crystal, space group, functional, result
C₂H₈MnN₁₀, P2₁, r²SCAN+rVV10, electron effective mass mn* (density of states) 2.9 mₑ; effective conduction band density of states (300 K) 1.2e+20 cm^-3; E(next same-spin CB) − E(lowest CB) 0.01 eV; effective hole mass 9.3 mₑ; valence-band density-of-states effective mass 10 mₑ; hole effective density of states (Nv) at 300 K 8.1e+20 cm^-3
Cs3ReO5, Cmcm, DFT (r2SCAN), electron effective mass mn* (density of states) 2.3 mₑ; effective conduction band density of states (300 K) 8.5e+19 cm^-3; energy offset of the second conduction band from the first 0.16 eV; effective hole mass 28 mₑ; valence-band density-of-states effective mass 22 mₑ; hole effective density of states (Nv) at 300 K 2.7e+21 cm^-3